{"formula": "UTi2O6", "sg": "C2/m", "xc": "optPBE-vdW", "remark": "doubtful", "density of states within about 0.2 eV of the Fermi level [states/eV per atom]": 0.659, "spin polarisation near the Fermi level [%]": 93.92}
{"formula": "stibnite Sb₂S₃", "sg": "Pnma, #62", "xc": "PET-OMAD-S+D3(BJ) (machine-learned potential)", "energy of formation [eV/atom]": -0.42, "measured": "formation enthalpy -36 kcal/mol (298 K)"}
{"formula": "Y₂CuAs₂(112̄0) slab", "sg": "P6₃/mmc, #194", "case": "8.1 Å slab", "xc": "HSE06", "calculated band gap [eV]": 0.00}
{"formula": "Mg₂Y₃Au₃In", "sg": "Cm, #8", "case": "Hg-on-Au substitution (HgAu) (next to 2 In, 4 Mg and 3 Y), substituted fraction x = 1/9", "xc": "GGA-PBEsol", "substitution energy [eV]": 0.68}
{"formula": "Ba₂CrF₆", "sg": "Cmce, #64", "xc": "HSE06", "density [g/cm³]": 5.092, "mean distance to the nearest neighbour [Å]": 2.254, "lattice constant a [Å]": 16.02, "lattice constant b [Å]": 5.931, "lattice constant c [Å]": 6.051, "mean distance from Cr to its 4 nearest neighbours [Å]": 1.974}
{"formula": "Ba₃Nb₂TiO₉", "sg": "P3̄m1, #164", "xc": "GGA-PBEsol", "energy of formation [eV/atom]": -3.11}
{"formula": "VWTaC₃", "sg": "P3m1, #156", "case": "Cr-on-vanadium substitution (Cr_V), substituted fraction x = 1/4", "xc": "WC", "remark": "doubtful: it includes the strain energy of another functional's geometry", "substitution energy [eV]": 1.37}
{"formula": "SnSi₆C₂Ge₅", "sg": "P1, #1", "case": "P-on-Ge substitution (PGe) (site 1 of 5), substituted fraction x = 1/10", "xc": "GFN1-xTB (tight binding)", "density of states within about 0.4 eV of the Fermi level [states/eV per atom]": 0.132}